First-principles data

With r²SCAN+rVV10, we obtain for Br2 Cd1 H2 Se1 (Cmc21) a hole mass (along a) of 1.1 m_e, a hole mass (along c) of 2.5 m_e and a hole mass (along b) of 5.4 m_e.
Calculations on Ba1 Ga4 Pt1 (Cmcm) with DFT (r2SCAN) yield an absorption of a small sphere in water (400 to 700 nm) of 18 μm²/μm³ and an absorption of a small sphere in water (700 to 1350 nm) of 3.5 μm²/μm³.
Calculations on Cu8 Pt3 (C2/m) with DFT (r2SCAN) yield a states at Fermi level with spin-orbit coupling of 0.32 per eV per atom and a cohesive energy with spin-orbit coupling of 4.37 eV/atom.
With DFT (r2SCAN), we obtain for Ca6 Ge1 Si2 (Immm) a magnetisation of 0.084 T and a spin polarisation at Fermi level of -58 %.
With r²SCAN+rVV10, we obtain for Br12 Cd3 Rb4 Sn1 (Im-3m) an electrons per atom (filled shells, Rb 4p) of 6.0, a band centre from the valence band top (filled shells, Rb 4p) of -10.92 eV, an electrons per atom (filled shells, Cd 4d) of 10, a band centre from the valence band top (filled shells, Cd 4d) of -8.55 eV, an electrons per atom (filled shells, Sn 5s) of 1.9 and a band centre from the valence band top (filled shells, Sn 5s) of -5.34 eV.
Calculations on Pt2 Ti3 Zn1 (Pmma) with DFT (r2SCAN) yield a net moment of 0.00 μB/atom.
Calculations on Ag3 Br3 F1 (Cmcm) with r²SCAN+rVV10 yield a mean Bader charge (Ag) of 0.66 e, a mean Bader charge (Br) of -0.42 e and a mean Bader charge (F) of -0.72 e.
Calculations on F8 Sr1 Y2 (C2) with DFT (r2SCAN) yield a distance to the next valence band of 0.17 eV.